{"formula": "Sr4N2HCl", "sg": "R-3m, rhombohedral", "xc": "DFT (PBEsol)", "electron effective mass [m₀]": 0.82}
{"formula": "NaBiZr2O6", "sg": "Imm2, orthorhombic", "xc": "DFT (PBEsol)", "electron effective mass [m₀]": 0.72}
{"formula": "Y3AlSb4", "sg": "R3m, rhombohedral", "xc": "WC", "electron effective mass [m₀]": 0.13}
{"formula": "SrAsH", "sg": "P21/m", "xc": "PBEsol+SOC", "remark": "doubtful: the gap is so narrow that the bands may be inverted", "electron effective mass [m₀]": 0.38}
{"formula": "Cd7S2Se2Te3", "sg": "R3m, rhombohedral", "xc": "hybrid DFT (HSE06)", "electron effective mass [m₀]": 0.12}
{"formula": "TlPbGaCl6", "sg": "P3, trigonal", "xc": "MGGAC", "electron effective mass [m₀]": 0.79}
{"formula": "MgTiRhGa", "sg": "F-43m", "xc": "DFT (r2SCAN)", "electron effective mass [m₀]": 1.64}
{"formula": "InAl3As4", "sg": "Pm", "case": "on the lattice of InAl3P4", "xc": "GLLB-SC", "remark": "doubtful", "electron effective mass [m₀]": 0.30}
{"formula": "CsKHfF6", "sg": "P312", "xc": "MS-PBEl", "electron effective mass [m₀]": 0.63}
{"formula": "YAlO2S", "sg": "P4mm, tetragonal", "xc": "DFT (PBEsol)", "electron effective mass [m₀]": 0.44}
{"formula": "La2Hf2O7 (lanthanum hafnate)", "sg": "C2/m, monoclinic", "xc": "DFT (r2SCAN)", "electron effective mass [m₀]": 0.53}
{"formula": "Bi3SbSe6", "sg": "R3m, rhombohedral", "xc": "r2SCAN+D3(BJ)", "electron effective mass [m₀]": 0.16}
{"formula": "Cd3Mg3S2Se4", "sg": "P3m1, trigonal", "xc": "DFT (r2SCAN)", "electron effective mass [m₀]": 0.19}
{"formula": "MgCd3S2Se2", "sg": "Pm, monoclinic", "xc": "SCAN+rVV10", "electron effective mass [m₀]": 0.15}
{"formula": "InGa2Al2N5", "sg": "Cm, monoclinic", "xc": "HLE16", "electron effective mass [m₀]": 0.26}
{"formula": "Ca2SeH2", "sg": "P-3m1", "xc": "r2SCAN+D4", "electron effective mass [m₀]": 0.58}
{"formula": "Ga7P4As3", "sg": "R3m, rhombohedral", "xc": "DFT (PBEsol)", "electron effective mass [m₀]": 0.08}
{"formula": "Ca6SSe5", "sg": "C2/m, monoclinic", "xc": "DFT (PBEsol)", "remark": "doubtful", "electron effective mass [m₀]": 0.38}
{"formula": "FrPtH", "sg": "Cmcm, orthorhombic", "xc": "DFT (PBEsol)", "electron effective mass [m₀]": 0.32}
{"formula": "Li2LaInO4", "sg": "I-42m", "xc": "PBEsol+D3(BJ)", "electron effective mass [m₀]": 0.51}
{"formula": "ordered Mg0.75Zn0.25Se", "sg": "R-3m, rhombohedral", "xc": "DFT (r2SCAN)", "electron effective mass [m₀]": 0.28}
{"formula": "ZnAl2SnSb4", "sg": "I-42m, tetragonal", "xc": "hybrid DFT (HSE06)", "remark": "doubtful", "electron effective mass [m₀]": 0.29}
{"formula": "Mg2CdZnSe4", "sg": "P-42m, tetragonal", "xc": "PBEsol+U", "electron effective mass [m₀]": 0.14}
{"formula": "RbOsF6", "sg": "R-3m, rhombohedral", "xc": "DFT (PBEsol)", "electron effective mass [m₀]": 5.27}